We ran DFT (PBEsol) on Ca2Mg2SSe3 [Amm2] (remark: doubtful: the cell and its end members may not have kept one structure) and found that its energy of mixing from CaMgS2 and CaMgSe2 in the Cmcm structure is 6.762 meV/atom.